Calculated properties

We ran HSE06 (partly with r2SCAN force constants) + T-matrix and Boltzmann transport on the Li interstitial (Liᵢ) in beta-silicon nitride (defect charge +1, conc. 1E20 cm-3, w/o free-carrier scattering, directional avg.) (remark: the same calculation in r2SCAN missed its lab check on dopants that give free carriers; the defect's scattering is probably a little low; this method makes the pure crystal's conductivity far too high; rough, as an atom is too loosely held to be harmonic) and found that its thermal resistivity increment ΔW (300 K) is 0.82 m K/kW. When the reaction Si-O + NH3 → Si-NH2 + H-O of one molecule with one Si-O bond in H-containing amorphous SiOCN (11 at.% H, simulated as Si₄₀O₄₀N₁₈C₁₀H₁₄) (one 1.65 Å bond screened for low saddle-point and product energies, nearest neighbours 2 O plus 2 N for the attacked Si and 2 Si for the leaving O, whose bond angle is 134°) is calculated with transition-state theory on r2SCAN+rVV10 (remark: not checked against measurements; the glass is a bond-switching model; no tunnelling or back reaction), the decadic logarithm of the kinetic prefactor in s⁻¹ with the zero-point vibrational term at 900 °C is 10.1. When molybdenum(310) (Im3̄m) (unreconstructed (110) vicinal) is calculated with r2SCAN+rVV10 on rescaled PBEsol geometries (remark: not checked against measurements), the γ_surf is 3.71 J m⁻². Experiment gives Mo (bcc, Im-3m) a mean surface energy of 2.2 J/m². We ran r2SCAN+rVV10//rev-vdW-DF2 on the elementary step MoOBr₂* + * → MoOBr* + Br* on Mo₃Si(110) with Si termination (remark: this method puts whole depositions too far uphill) and found that its energy change of the surface reaction, each species adsorbed on its own is 0.08 eV. We ran transition-state theory on r2SCAN+rVV10 on the reaction MoCl5 → MoCl4* + Cl* at a full inhibitor layer of bis(dimethylamino)dimethylsilane (bound by SiMe2(NMe2)2 → SiC6H17N2* + ½ H2; 1.9 per nm²) on clean (0001) surface of ruthenium (10 Pa gas pressure, 1.57 nm² cell) (remark: not checked against measurements; an unconfirmed saddle; the adsorbed precursor is ionized, so this holds only at about one per cell; the inhibitors move aside, over an unknown barrier; with estimated vibrations) and found that its log10 of the net rate per site in s⁻¹ at 250 °C, ignoring competing reactions is 4.1, its log10 of the net rate per site in s⁻¹ at 400 °C, ignoring competing reactions is 4.1 and its log10 of the net rate per site in s⁻¹ at 550 °C, ignoring competing reactions is 4.0. We ran TASK on r2SCAN geometries on InAs (space group F-43m) doped with 5.6×10²⁰ cm⁻³ Se occupying 3.12% of the As sublattice (non-SOC calculation, ordered array of charge-neutral dopants, undoped r2SCAN+rVV10 cell parameters) (remark: not checked against measurements) and found that its rigid-band Fermi level above the CBM of the pristine host at the same electron density is 1.256 eV and its Fermi-level density of states N(EF) for the same number of electrons in rigid host bands is 3.1e+21 per eV per cm³. We ran RPBE on rescaled rev-vdW-DF2 geometries on Ge replacing one Ni atom at a depth of 0.7 Å in Ni-terminated δ-Ni₂Si(100) (germanium atom shifts off its nominal site on relaxing, crystal axes b < a < c) (remark: the same calculation in rev-vdW-DF2 missed its lab check on pure metals; the clean slab may be magnetic) and found that its formation energy of substitutional Ge on the Ni site, referenced to solid Ge and ferromagnetic solid Ni is 0.19 eV. We ran B2GP-PLYP-D3(BJ)//ωB97X-D3(BJ) on the gas-phase ion-pair formation e⁻ + SiH2(NMe3) → SiH2⁻ + NMe3⁺ + e⁻ (remark: not checked against measurements) and found that its thermochemical threshold at 0 K is 8.09 eV. When the removal of one surface atom as AlH3(g) on Al(100) + 25.1 H/nm² (adsorbed on the bare surface) (1.27 nm² supercell) is calculated with RPBE//r2SCAN+rVV10 (remark: not checked against measurements; a rebuilt layer, which a real surface needn't reach; an upper bound), the ΔE_rem (minimum over sites found, any ligands supplied by the surface) is 1.13 eV. When C-site Co (Co_C) in tantalum hemicarbide (P3̄m1) (chemical potentials bounded by the elemental phases or spontaneous vacancy formation, competing compounds not considered) is calculated with RPBE on r2SCAN geometries (remark: not checked against measurements), the dissolution energy of Co from bulk Co (Ta-rich) is 3.69 eV and the dissolution energy of Co from bulk Co (C-rich) is 5.67 eV. We ran LAK on r2SCAN geometries on a Zn atom (neighbours O at 1.89, 1.90 and 1.97 Å; nearest metal In at 2.97 Å; 1.92 Å from the defect) at an O vacancy (charge +1; the missing O was bonded to 3 In and 1 Zn; nearest metals Zn at 1.9 Å, In at 2.0 Å, In at 2.4 Å, In at 2.7 Å and Zn at 3.5 Å) in a-In–Ga–Zn–O with cation ratio In:Ga:Zn = 2:1:1 (remark: a learned potential made the glass; this form is never the stable one in HSE06) and found that its s contribution to the local spin moment in the PAW sphere is 0.009 electrons, its on-site p spin magnetisation within the PAW radius is 0.026 electrons and its d spin density integrated over the atom's PAW sphere is 0.017 electrons. We ran DFT (LDA) on Pca21-phase Hf₀.₅Zr₀.₅O₂ doped with 6.25% Gd and 6.25% Sc (cation-site basis) and containing 3.12% compensating O vacancies (O-site basis) (0 GPa, Hf₁₄Zr₁₄Gd₂Sc₂O₆₂ quasirandom supercell, single configuration, single domain, 1-axis on the long axis, 3-axis on the polarization vector as defined from cubic fluorite) (remark: not checked against measurements; the polar phase is strongly distorted; functionals disagree widely) and found that its piezoelectric constant e33 is 0.63 C/m².